First-principles data

With r²SCAN+rVV10, we obtain for the ligand transfer F* + Si(CH3)4 → CH3* + SiF(CH3)3, which hands CH3 to a top Sc atom (originally bonded to 5 F) on (100) ScF₃ at the fivefold site (1.62 nm² cell) a C-Sc separation at the saddle point (bond formed in the reaction) of 2.30 Å, a Si-F separation at the saddle point (bond formed in the reaction) of 1.87 Å, a Si-C separation at the saddle point (bond broken in the reaction) of 2.64 Å and a lower bound on the barrier's imaginary frequency along the reaction coordinate at the transition state of 187 cm-1.